Simulation summary

Compound  Symmetry  System  Theory  Remark  Result
β-Ga2O3  -  substitutional hafnium impurity at the gallium site neighboring the oxygen self-interstitial (Hf_Ga–O_i), in its lowest form at each charge  HSE06  not checked against measurements  (1+/1−) level relative to the valence band maximum 2.43 eV; pressure coefficient of the (+1/-1) charge transition level with respect to the valence band edge 11 meV/GPa; pressure coefficient of the (+1/-1) transition level relative to the conduction band, as depth below the CBM 35 meV/GPa
4H-SiC  -  substitutional chlorine impurity at the carbon site neighboring a substitutional scandium impurity at the silicon site (ClC–ScSi), in its lowest form at each charge  r²SCAN  not checked against measurements  (1+/0) level relative to the valence band maximum 2.21 eV; pressure coefficient of the (+1/0) charge transition level with respect to the valence band edge 8 meV/GPa; pressure coefficient of the (+1/0) transition level relative to the conduction band, as depth below the CBM -5 meV/GPa
MgZnSe2  P-4m2  substitutional bismuth impurity at the zinc site (BiZn), an ordered alloy  HSE06  spin-orbit coupling matters here, and is left out; the host's gap may be too narrow  (1+/0) level relative to the valence band maximum 2.24 eV; (1+/0) level's depth below the conduction band minimum 0.71 eV; (0/1−) level relative to the valence band maximum 2.65 eV; (0/1−) level's depth below the conduction band minimum 0.29 eV
InAl3As4  P-43m  silicon in an interstitial position (Si_i), an ordered alloy  r²SCAN with HSE06 band edges  a charge may not be stable; a lower state may be missing  (0/2−) level relative to the valence band maximum 1.92 eV; (0/2−) level's depth below the conduction band minimum 0.23 eV
HfO2  Pca21  Y on Hf's site next to interstitial H, in its lowest form at each charge  DD-r²SCAN  not checked against measurements  (0/2−) level relative to the valence band maximum 4.49 eV; pressure coefficient of the (0/-2) charge transition level with respect to the valence band edge 7 meV/GPa; pressure coefficient of the (0/-2) transition level relative to the conduction band, as depth below the CBM 5 meV/GPa
MgZn7Se8  F-43m  substitutional nitrogen impurity at the selenium site (NSe), an ordered alloy, on the 16e site with 3 Zn + 1 Mg neighbours at a mean 2.47 Å  DD-RSH-CAM  a lower state may be missing; a charge may not be stable; this method missed its lab check  (1+/0) level relative to the valence band maximum 0.22 eV; (1+/0) level's depth below the conduction band minimum 2.98 eV; (0/1−) level relative to the valence band maximum 0.40 eV; (0/1−) level's depth below the conduction band minimum 2.80 eV
GaAs  -  substitutional gold impurity at the gallium site (AuGa), net spin 1 μB at charge -1 and 0 μB at charge -2  HISS  this method missed its lab check  (1−/2−) level relative to the valence band maximum 0.85 eV; (1−/2−) level's depth below the conduction band minimum 0.87 eV
Si  -  platinum on a lattice site neighboring the silicon self-interstitial (Pt_Si–Si_i), net spin 1 μB at charge +1 and 0 μB at charge 0  HSE06  it has rearranged away from the named sites  (1+/0) level relative to the valence band maximum 0.03 eV; (1+/0) level's depth below the conduction band minimum 1.11 eV
3R-MoS2  R3m  Be on Mo's site  r²SCAN+rVV10 with HSE06 band edges  a lower state may be missing  (0/1−) level relative to the valence band maximum 0.41 eV; (0/1−) level's depth below the conduction band minimum 1.02 eV; (1−/2−) level relative to the valence band maximum 0.93 eV; (1−/2−) level's depth below the conduction band minimum 0.50 eV
interstitial W impurity in carbon-doped silicon oxide (SiCOH) with 2 CH3 per 3 Si  -  mean over cells' lowest sites  r²SCAN+rVV10 on r²SCAN geometries  not checked against measurements; the glass is a bond-switching model  (2+/1+) level relative to the valence band maximum 1.32 eV; (1+/0) level relative to the valence band maximum 2.64 eV
corundum (Al2O3)  -  substitutional cobalt impurity at the aluminum site (CoAl), net spin 0 μB at charge 0 and 1 μB at charge -1, in a metastable form at charge -1  r²SCAN  a lower electronic state was found; this method missed its lab check  (0/1−) level relative to the valence band maximum 3.56 eV; (0/1−) level's depth below the conduction band minimum 3.59 eV
monoclinic ZrO2  P21/c  substitutional tantalum impurity at the zirconium site neighboring hydrogen in an interstitial position (Ta_Zr–H_i), in its lowest form at each charge  DD-r²SCAN  not checked against measurements  (0/1−) level relative to the valence band maximum 5.33 eV; pressure coefficient of the (0/-1) charge transition level with respect to the valence band edge 26 meV/GPa; pressure coefficient of the (0/-1) transition level relative to the conduction band, as depth below the CBM -24 meV/GPa